Calculated properties

| crystal | symmetry | case | theory | result |
|---|---|---|---|---|
| BiGaSO6 | P312, trigonal | - | r2SCAN+D3(BJ) | lowest optical phonon at the zone centre (negative if imaginary) 86.27 cm⁻¹; mean electronic relative permittivity 4.721; long-wavelength refractive index (mean over directions) 2.173; birefringence (extraordinary less ordinary index) 0.054 |
| VSe2 | P63mc | on the lattice of VS2 | rVV10 | lowest optical phonon at the zone centre (negative if imaginary) 43.13 cm⁻¹ |
| Mg3PtGa3Ge2 | P-62m, hexagonal | - | HSE06 hybrid DFT | lowest optical phonon at the zone centre (negative if imaginary) 86.84 cm⁻¹ |
| KGaSe2 | I4/mcm | - | HISS | lowest optical phonon at the zone centre (negative if imaginary) 80.73 cm⁻¹ |
| TiZrTaSe6 | P3m1 | - | r2SCAN+rVV10 | lowest optical phonon at the zone centre (negative if imaginary) 21.50 cm⁻¹ |
| pyrite-type SiO2 | Pa-3 | - | DFT (PBEsol) | lowest optical phonon at the zone centre (negative if imaginary) 321.5 cm⁻¹ |
| CuSc2O | R3m, rhombohedral | (0001) in-plane biaxial strain of +3%, no out-of-plane cell relaxation | r2SCAN meta-GGA | lowest optical phonon at the zone centre (negative if imaginary) 138.0 cm⁻¹ |
| PtTi2S3Se3 | P3m1, trigonal | - | rVV10 | lowest optical phonon at the zone centre (negative if imaginary) 24.47 cm⁻¹ |
| cubic ZrPt3 | - | -0.75% equibiaxial strain in (001) | EAM (force field) | lowest optical phonon at the zone centre (negative if imaginary) 66.67 cm⁻¹ |
| hexagonal LiO | P6_3/mmc, hexagonal | -0.8% equibiaxial strain in (10-10) | DFT (PBEsol) | lowest optical phonon at the zone centre (negative if imaginary) 132.1 cm⁻¹; mean lattice thermal conductivity at 300 K 6.499 W/(m K); lattice thermal conductivity across the c axis at 300 K 7.130 W/(m K); lattice thermal conductivity along the c axis at 300 K 5.238 W/(m K); mean lattice thermal conductivity at 300 K with a single isotope of each element 6.563 W/(m K) |
| Cs2SrCdCl6 | Fm-3m, cubic | - | PET-OMAD-S (machine-learned potential) | lowest optical phonon at the zone centre (negative if imaginary) -36.05 cm⁻¹ |
| F | Fmmm, orthorhombic | at 1 gigapascals | DFT-LDA | lowest optical phonon at the zone centre (negative if imaginary) -67.69 cm⁻¹ |
| InGa2BN4 | Pm, monoclinic | - | DFT (PBEsol) | lowest optical phonon at the zone centre (negative if imaginary) -284.9 cm⁻¹ |
| PbCl4 | C2/c, monoclinic | - | r2SCAN+D3(BJ) | lowest optical phonon at the zone centre (negative if imaginary) 27.54 cm⁻¹ |
| Mg5S3SeTe | Imm2 | at 2 GPa | DFT (PBEsol) | lowest optical phonon at the zone centre (negative if imaginary) 40.73 cm⁻¹; mean electronic relative permittivity 4.673; long-wavelength refractive index (mean over directions) 2.162 |
| InGaPSb | Pmm2, orthorhombic | in the unit cell of InGaAsSb | N12 | lowest optical phonon at the zone centre (negative if imaginary) 40.24 cm⁻¹ |
| AgHgAsO4 | I-4, tetragonal | - | MACE-MPA-0 (machine-learned potential) | lowest optical phonon at the zone centre (negative if imaginary) 22.30 cm⁻¹ |
| IrCu8 | I4/mmm, tetragonal | uniaxial strain ε = +0.75% along [110] | PET-MAD-S 1.6 (machine-learned potential) | lowest optical phonon at the zone centre (negative if imaginary) 118.8 cm⁻¹ |
| Pt3Mg | Pm-3m | - | MACE-MPA-0 (machine-learned potential) | lowest optical phonon at the zone centre (negative if imaginary) 98.20 cm⁻¹ |
| GaAlS2 | Pnma, orthorhombic | - | r2SCAN meta-GGA | lowest optical phonon at the zone centre (negative if imaginary) 41.15 cm⁻¹; mean lattice thermal conductivity at 300 K 2.502 W/(m K); mean lattice thermal conductivity at 300 K with a single isotope of each element 2.517 W/(m K) |
| GeHfO4 | Cmmm, orthorhombic | - | DFT (PBEsol) | lowest optical phonon at the zone centre (negative if imaginary) 127.8 cm⁻¹; mean electronic relative permittivity 4.686; long-wavelength refractive index (mean over directions) 2.165 |
| orthorhombic SrCuO2 | - | - | r2SCAN meta-GGA | lowest optical phonon at the zone centre (negative if imaginary) 83.57 cm⁻¹ |
| NaZr2PTe2 | R-3m | - | DFT (PBEsol) | lowest optical phonon at the zone centre (negative if imaginary) 79.71 cm⁻¹ |
| Zr2GaBi3 | P-4m2, tetragonal | - | r2SCAN meta-GGA | lowest optical phonon at the zone centre (negative if imaginary) 60.85 cm⁻¹ |
| Bi3InS6 | R3m, rhombohedral | +3% equibiaxial strain in (0001) | PET-MAD-S 1.6+D3(BJ) (machine-learned potential) | lowest optical phonon at the zone centre (negative if imaginary) 19.64 cm⁻¹ |
| MgHgGe2As4 | I-4 | - | r2SCAN meta-GGA | lowest optical phonon at the zone centre (negative if imaginary) 42.08 cm⁻¹ |
| VGe2W3 | P4/mmm | - | MACE-MPA-0 (machine-learned potential) | lowest optical phonon at the zone centre (negative if imaginary) 61.30 cm⁻¹ |
| InGa5As5Sb | P3m1 | - | GFN1-xTB (tight binding) | lowest optical phonon at the zone centre (negative if imaginary) 23.49 cm⁻¹ |
| CaB2O4 | Cccm | - | r2SCAN meta-GGA | lowest optical phonon at the zone centre (negative if imaginary) 111.8 cm⁻¹; mean electronic relative permittivity 2.832; long-wavelength refractive index (mean over directions) 1.683 |
| BePb2Sn3Te6 | C2/m, monoclinic | - | PET-OMat-S (machine-learned potential) | lowest optical phonon at the zone centre (negative if imaginary) -242.0 cm⁻¹ |
| AcZn2VN4 | I-42m | -1% uniaxial strain along [001] | DFT (PBEsol) | lowest optical phonon at the zone centre (negative if imaginary) 134.1 cm⁻¹; mean electronic relative permittivity 9.407; long-wavelength refractive index (mean over directions) 3.067 |
| ScRhAu2 | P4/mmm, tetragonal | - | HSE06 hybrid DFT | lowest optical phonon at the zone centre (negative if imaginary) 93.99 cm⁻¹ |